First-principles data

When Cl on C's site in 3C-SiC (F-43m) (3C polytype, charge +2, spin 1/2, about Td symmetry, nucleus: Cl with 4 Si at 2.30 to 2.31 Å, part of the defect, 2.3 Å from the atom with the most spin) is calculated with PBEsol on HSE06 geometries (remark: the cell is far too small for this state; the isotropic part lacks core polarization; in a test radical the isotropic part was over 25% off the all-electron value), the isotropic part of the ³⁵Cl hyperfine interaction is 86.2 MHz and the axial part b of the chlorine-35 hyperfine interaction (where A∥ = a + 2b) is 0.00 MHz.